{"compound": "SnGe3O8", "space_group": "Cmmm, no. 65", "system": "-3% [001] uniaxial strain", "method": "rigid-ion Morse (force field)", "energy relative to the unstrained structure [meV/atom]": 13.19, "stress along the uniaxial loading direction (positive for tension) [GPa]": -14.38}
{"compound": "paraelectric LN", "space_group": "R-3c, no. 167", "method": "HSE06@PBE", "computed VBM–CBM gap [eV]": 4.55, "expt.": "LiNbO3 (R3c): optical gap = 3.79 eV"}
{"compound": "Sn2AsBr", "space_group": "Amm2, no. 38", "system": "at 1.5 GPa", "method": "rVV10", "lattice parameter a [angstrom]": 4.276, "cell parameter along the b axis [angstrom]": 4.359, "cell length c [angstrom]": 12.02, "ρ [g/cm3]": 5.815, "avg. NN distance rNN [angstrom]": 2.859}
{"compound": "strontium iron zirconium oxide (SrFe2ZrO6)", "space_group": "Imm2, no. 44", "method": "GGA-PBE", "remark": "doubtful: it includes the strain energy of another functional's geometry", "formation energy [eV per atom]": -2.23}